{"formula": "ZnGaScO₄ (112̄0) surface", "sg": "R3m", "case": "8.2 Å film", "xc": "r²SCAN", "calculated bandgap energy [eV]": 3.07}
{"formula": "fcc Ni (3 1 1) surface", "case": "9.5 Å film", "lab value": "Ni (Fm-3m): mean surface energy = 2.28 J/m² (crystal-vapor)", "xc": "GGA-PBE", "γ_surf [J m⁻²]": 2.27}
{"formula": "In₂NAs", "sg": "R3m", "case": "neutral In monovacancy (V_In) (3-fold site), 52-atom cell", "xc": "GGA-PBE", "DOS within ~0.4 eV of EF [states/eV per atom]": 0.191}
{"formula": "Cd2STe", "sg": "P3m1", "xc": "HSE", "calculated minimum direct energy gap [eV]": 0.966}
{"formula": "Si2N2O", "sg": "Cmc21", "xc": "GGA-PBEsol", "calculated minimum direct energy gap [eV]": 4.936}
{"formula": "Hf3Se5Te", "sg": "R3", "case": "sheet, 2 layers", "xc": "PBE+D3(BJ)", "remark": "doubtful: the gap is so narrow that the bands may be inverted", "electron band mass [m_0]": 0.30}
{"formula": "NaCl-type BaO (1 1 0) surface", "case": "11.7 Å film", "lab value": "bulk BaO (rocksalt, Fm-3m): band gap = 4.0 eV", "xc": "HSE06@PBE", "calculated bandgap energy [eV]": 2.83}
{"formula": "Ta₃N₅ (0 0 1) surface", "sg": "Cmcm", "case": "10.3 Å film", "xc": "PW91", "electron affinity χ [eV]": 3.57}
{"formula": "FeNi₃", "case": "(111) surface slab, about 8 Å thick, with Pd for the outermost Ni", "xc": "r²SCAN", "E_vac − EF [eV]": 5.08}
{"formula": "AlGaMgO4", "sg": "R3m", "case": "(11-20) surface, 7.9 Å film", "xc": "GGA-PBEsol", "mean nearest-neighbour distance [Å]": 1.894, "film thickness (nucleus to nucleus) [Å]": 6.977, "minimum nearest-neighbour distance [Å]": 1.819}
{"formula": "CdSiAs₂ (112̄0) surface", "sg": "R3m", "case": "4.2 Å film", "xc": "GGA-PBE", "γ_surf [J m⁻²]": 0.19}
{"formula": "Ge3SSeTe", "sg": "P3m1", "case": "(11-20) surface, 9.9 Å film", "xc": "GGA-PBEsol", "remark": "doubtful: the cells may differ in a second way, such as a distortion that only some of them made, so their differences needn't come from the stated change", "γ_surf [J m⁻²]": 0.36}